1. clean AlN(000-1)-2×2 with Al adatoms, neutral B atom on Al's site, 1.00 nm² cell: HSE06-D3(BJ)//r²SCAN+rVV10 (remark: r2SCAN+rVV10 missed its lab check) E_seg (layer 6 → adatom site), negative if favorable -1.76 eV, E_seg (layer 6 → layer 2), negative if favorable -0.98 eV, segregation energy from layer 6 to layer 4, negative if favorable -0.14 eV